Calculated properties

clean (111) surface of iridium, surface Ir atom (bonded to 9 Ir, and to 2 C of the adsorbate; 0.2 Å above the adsorbate-free surface's top heavy atom; one of 2 alike) beside the adsorbed product of the step RuCp2 → Ru(C5H5)* + C5H5*, surface coverage 0.98 nm⁻²
functional: r2SCAN on r2SCAN+rVV10 geometries
remark: the product may have lower forms
Bader charge on Ir in the ground state: 0.06 e
Ir Bader charge (core-hole state, incl. hole charge): -0.10 e

Si(100)-(2×1) slab with one OH at the same end of every dimer in a row and one H at the opposite end, Si atom (in Cl2HSi; bonded to H and 2 Cl, and to O of the surface) of reacted SiHCl3 (split into Cl2H2OSi (with OH from the slab, with no bond to the surface) and Cl (on Si)), surface coverage 0.85 nm⁻²
functional: r2SCAN ΔSCF on r2SCAN+rVV10 geometries
remark: not checked against measurements; other products may be lower
ΔBE(Si 2p3/2) vs. Si bonded to H and 3 Cl in SiHCl3(g): -2.17 eV
initial-state part of the Si 2p3/2 shift (relative to Si bonded to H and 3 Cl in gaseous SiHCl3): -1.28 eV
final-state (screening) part of the Si 2p3/2 shift (relative to Si bonded to H and 3 Cl in gaseous SiHCl3): -0.89 eV